First-principles data

* La6O5N (space group C2/m): DFT-r2SCAN small-sphere absorption in water over the 400–700 nm range 57 μm²/μm³, small-sphere absorption in water over the 700–1350 nm range 4.3 μm²/μm³
* Y2InC (yttrium indium carbide) (space group R-3m): DFT-r2SCAN small-sphere absorption in water over the 400–700 nm range 21 μm²/μm³, small-sphere absorption in water over the 700–1350 nm range 6.9 μm²/μm³